crystal & space group & method & result \\
\hline
Zr$_{3}$Rh$_{2}$Ir & Cmmm & r2SCAN & DOS at E$_{F}$ 0.89 per eV per atom \\
Ti$_{4}$Rh$_{5}$Cu & P4/mmm & r2SCAN & Ti 3d projected DOS at the Fermi level (states/eV per Ti atom) 0.87; Rh 4d projected DOS at the Fermi level (states/eV per Rh atom) 0.51; Cu 3d projected DOS at the Fermi level (states/eV per Cu atom) 0.039 \\
BaIn2Al2 & I4/mmm & r2SCAN & EFG tensor eigenvalue V$_{zz}$ for Ba 3.31 ×10²¹ V/m²; electric field gradient asymmetry η at the barium nucleus 0.00; absolute value of the nuclear quadrupole coupling constant of barium 18.9 MHz; highest nuclear quadrupole resonance frequency of barium 9.43 MHz; EFG tensor eigenvalue V$_{zz}$ for In -11.2 ×10²¹ V/m²; electric field gradient asymmetry η at the indium nucleus 0.00 \\
KBaCuH$_{4}$ & P2$_{1}$/m & r2SCAN & first-neighbor distance r(Cu–H) 1.61 Å; first-neighbor distance r(Ba–H) 2.69 Å; first-neighbor distance r(K–H) 2.83 Å \\
Sr2ZnBiSb & Cmc21 & r²SCAN+rVV10 & elastic stiffness constant C$_{11}$ 82.3 GPa; elastic stiffness constant C$_{12}$ 27.2 GPa; elastic stiffness constant C$_{13}$ 26.1 GPa; elastic stiffness constant C$_{22}$ 62.8 GPa; elastic stiffness constant C$_{23}$ 25.2 GPa; elastic stiffness constant C$_{33}$ 41.6 GPa \\
Cu$_{2}$Cd Laves phase & P6$_{3}$/mmc & r2SCAN & mean atomic volume 14 Å³/atom \\
Rb$_{2}$TlNbCl$_{6}$ & I4/m & r²SCAN+rVV10 & conduction-band density-of-states effective mass 6.6 m₀; CB effective density of states at 300 K 4.3e+20 cm⁻³; CB1–CB2 separation within the CBM spin channel 0.78 eV; effective mass of a hole (m*$_{h}$) 19 m₀; hole density-of-states effective mass 14 m₀; valence-band effective DOS at 300 K 1.3e+21 cm⁻³ \\
CsRbPdF$_{4}$ & Pmmm & r2SCAN & conduction-band density-of-states effective mass 7.4 m₀; CB effective density of states at 300 K 5.1e+20 cm⁻³; spacing of the two lowest CBs 3.12 eV; effective mass of a hole (m*$_{h}$) 2.3 m₀; hole density-of-states effective mass 9.0 m₀; valence-band effective DOS at 300 K 6.7e+20 cm⁻³ \\
VNi2Ir2 & C2/m & r2SCAN & density of states at the Fermi level with spin-orbit coupling 1.18 per eV per atom; binding energy per atom relative to free atoms (SOC included) 5.57 eV per atom \\
Sc$_{6}$MgRu$_{5}$ & Immm & r2SCAN & free-carrier plasma energy without interband screening 4.37 eV; lowest unscreened intraband plasma energy over electric-field directions 4.14 eV; lowest plasmon energy ħω_pl 11.85 eV; solar absorptance of an opaque sample 43 %; daylight transmittance of a 10 nm film 31 %; bandwidth of hyperbolic dispersion 0.00 eV \\
CaNi(SeO$_{4}$)$_{2}$ & R$\bar{3}$ & r²SCAN+U & ⟨μ$_{spin}$(Ni)⟩ including induced moments 2 μB \\
Cu6SnGe & P-6m2 & r2SCAN & formation enthalpy 0.0 eV per atom \\